First-principles data

Crystal  Case  Method  Minimum non-bonding separation of adsorbate H from surface W [Å]
Mo(C<sub>6</sub>H<sub>6</sub>)<sub>2</sub> adsorbed on W(110)-(2×1)-O with 0.5 ML O in threefold hollows  not dissociated, surface concentration 0.88E14 cm-2  r2SCAN+rVV10  2.76